First-principles data

rock-salt AgI, (110) slab, 10.6 Å thin film / GGA-PBEsol / surface energy γ: 0.3 J m⁻²
TiNbAlC in P-6m2, (11-20) slab, 4.6 Å thin film / MACE-MPA-0 (machine-learned potential) / surface energy γ: 2.4 J m⁻²
2H-Ag, (10-10) slab, 4.9 Å thin film / GGA-PBEsol / surface energy γ: 1.0 J m⁻²; vs measured: Ag (Fm-3m): mean surface energy 1.14 J/m²
Zn6SeTe5 in C2, (100) slab, 19.1 Å thin film / SevenNet-0+D3(BJ) (machine-learned potential) / surface energy γ: 0.4 J m⁻²